First-principles data

HSEsol run on B2CS [I-42d], (110) surface, 8.8 Å film finished: calculated VBM–CBM gap = 1.54 eV
PBEsol+DMFT run on intermetallic Mn3Pt [Pm-3m, cubic], Li substituting for Mn, 1-in-24 replacement finished: max. long-lived d moment (PM state) = 2.729 Bohr magnetons, largest instantaneous d-shell magnetic moment = 3.146 Bohr magnetons
PET-OMAD-S (machine-learned potential) run on intermetallic LaPd8Cu4 [C2/m, monoclinic], Cd substituting for Pd (12-fold site), 1-in-16 replacement finished: ΔE_sub = -0.42 eV
hybrid DFT (HSE06) run on wurtzite-stannite Cu2CdGeS4 [Pmn21], Ga substituting for Cd, 1 in 4 finished: calculated largest energy gap near the Fermi level = 1.217 eV, calculated energy gap between occupied and unoccupied states = 0.000 eV [measured: undoped Cu2CdGeS4 (orthorhombic, Pmn21): band gap = 2.05 eV]